Computed values

orthorhombic perovskite MgGeO₃; r²SCAN; E_form -2.30 eV atom⁻¹ [measured: MgGeO3 (phase not stated): formation enthalpy -1208.3 kJ/mol (298 K)]
MnFe₈Pt₃Pd₄ [P4mm], with the lattice vectors of MnFe₈Co₃Pd₄; MACE-MPA-0 (machine-learned potential); isotropic shear modulus μ (Hill approximation) 89.30 GPa; E_VRH 237.0 GPa; c11 312.1 GPa; c12 136.1 GPa; c13 218.9 GPa; c33 319.2 GPa
As₄Se₂S₃ [C2/c], -3.6% [100] uniaxial strain; HSE06+D3(BJ); calculated band gap 1.24 eV
Nb₈Mn [I4/mmm]; MACE-MPA-0 (machine-learned potential); lowest zone-center optical phonon frequency (negative if imaginary) 114.8 cm⁻¹
Cu₂ZnZrSe₄ [Aem2]; r²SCAN; mass density 5.366 g/cm³; average nearest-neighbor distance 2.415 Å; cell parameter a 7.950 Å; b 8.156 Å; length of lattice vector c 11.45 Å
Ta₃Pd₂ [I4/mmm], -1.5% biaxial strain parallel to (100); v2-sregTM; electronic DOS in a window of about ±0.2 eV centered on the Fermi energy 0.699 states/eV per atom
Ga4AlP5 [I-4m2]; PBEsol; harmonic mean of the directional hole effective masses 0.235 m0
ScGeTaO₆ [P4₂nm]; PBEsol (remark: without LO-TO splitting); top zone-centre optical mode 826 cm⁻¹
Rh₃Ni₃Ru₂Al₈ [P4/mmm], +1% (001) biaxial strain, out-of-plane dimension fixed; LDA; electronic DOS in a window of about ±0.4 eV centered on the Fermi energy 0.357 states/eV per atom
W₂ZrS₅Te [Cm]; r2SCAN+rVV10 (remark: doubtful: it includes the strain energy of another functional's geometry); E_form -0.98 eV atom⁻¹
CaHfSiGeO₇ [P1]; MACE-MPA-0+D3(BJ) (machine-learned potential); K0 135 GPa
CdZnSnO4 [Pmma]; MS2 (remark: doubtful: it includes the strain energy of another functional's geometry); E_form -1.54 eV atom⁻¹
CsTl₂TaSe₄ [I4̄2m]; GAM; c44 1.69 GPa
LaRuSi2 [Cmcm]; HSE06; electronic DOS in a window of about ±0.2 eV centered on the Fermi energy 0.325 states/eV per atom
La₄SbP₂Se [P2/m]; MACE-MPA-0 (machine-learned potential); K0 64 GPa
Y₂Co₅P₂ [P4/mmm], -1.5% biaxial strain parallel to (001); PBEsol; strain component in the direction normal to (001) 1.443 %
CsKS [Pnma]; r²SCAN; conduction-band effective mass 0.31 m0
HfNbCoSi₂ [C2/m], -3% biaxial strain parallel to (010); PBEsol; electronic DOS in a window of about ±0.2 eV centered on the Fermi energy 0.576 states/eV per atom; strain energy Es 26.95 meV per atom; half-trace of the in-plane stress tensor (compression negative) -10.22 GPa
Li₂AlH₅ [P4/mmm]; r²SCAN; cell volume per atom 10.1 Å³/atom
Lu₂FeO₄ [I4/mmm], with the lattice vectors of La₂FeO₄; r²SCAN; magnetic moment per atom 0.52 μB per atom
SmSF [P4/nmm], at 4 GPa; PBEsol; volume strain εV -3.808 %
ordered K₀.₂₅Rb₀.₇₅LiTe [I4mm]; PBEsol; conduction-band effective mass 0.23 m0
WO₂ [Fm3̄m]; rMS-RPBEl; E_form -1.03 eV atom⁻¹ [measured: WO2 (monoclinic, P21/c): formation enthalpy -589.5 kJ/mol (298 K)]
MgCdBe2Se4 [P3m1]; HSE06; E_form -0.90 eV atom⁻¹
V₆C₃O [R3]; GFN1-xTB (tight binding); K0 158 GPa
Sc2PSe [Pmmn], on the lattice of Sc2AsSe; r²SCAN; K0 77 GPa
NiAs-type AlP, -2.25% biaxial strain parallel to (112̄0); PBEsol; cell volume per atom 15.5 Å³/atom
Ag₂TiN₂ [P3̄m1]; r²SCAN; E_form -0.34 eV atom⁻¹
Ni₂AgCu₃ [P4/mmm]; r2SCAN+rVV10; electronic DOS in a window of about ±0.2 eV centered on the Fermi energy 0.841 states/eV per atom
C2N2 [Pbca], at 1 GPa; r2SCAN+D3(BJ); harmonic mean of the directional hole effective masses 2.511 m0
CoNi3Ge2 [P4mm]; PBEsol+SOC; electronic DOS in a window of about ±0.2 eV centered on the Fermi energy 0.674 states/eV per atom
BaCo₂Si [P6₃/mmc], -1.2% biaxial strain parallel to (0001); PBEsol; magnetic moment per atom 0.32 μB per atom